Q: What does r2SCAN give for O vacancy with added H near the amorphous Al2O3/amorphous SiO2 interface (1.2 Å from interface 1 on the amorphous Al2O3 side) (remark: one site in one model; a metastable level in HSE06; the glass itself may hold the carrier; the same calculation in HSE06 missed its lab check)?
A: The transition level above valence band of amorphous Al2O3 (+1/0) is 4.13 eV.